DFT results

wurtzite AlN (space group P63mc), B on Al's site next to C on N's site, charge 0, spin 1/2, about C1 symmetry, nucleus: Al with 3 N at 1.87 to 1.88 Å and 1 C at 2.10 Å, 2.1 Å from the atom with the most spin
functional: DD-PBE0 on HSE06 geometries
²⁷Al quadrupolar coupling constant: 10.7 MHz
integrated spin magnetization in the atom's Voronoi volume: 0.088 electrons

θ-Al2O3 (space group C2/m), N on O's site next to a vacancy of Al, charge 0, spin 1, on the Al site with 4 O at a mean 1.77 Å and the O site with 3 Al at a mean 1.83 Å, about Cs symmetry, nucleus: Al with 6 O at 1.89 to 1.98 Å, part of the defect, 3.75 Å from the atom with the most spin
functional: r2SCAN on HSE06 geometries
²⁷Al quadrupolar coupling constant: 6.70 MHz
integrated spin magnetization in the atom's Voronoi volume: 0.000 electrons